{"compound": "a-InGaZnO₄ cooled at a rate of 270 × 10¹² K/s", "system": "O atom (bonded to 1 In and 2 Ga; to 3 Ga without the defect; 3.60 Å from the defect) at interstitial H (charge -1; as a hydroxyl; nearest metals Ga at 2.5 Å, Zn at 2.6 Å, Ga at 2.6 Å, In at 2.8 Å and Ga at 3.0 Å)", "method": "HSE06 on r2SCAN geometries", "remark": "such values missed their lab check; a learned potential made the glass; metals trap two of the electrons, and in HSE06 such forms are almost never as stable as charge +1; includes a lasting rearrangement of the glass", "¹⁷O C_Q [MHz]": 4.99}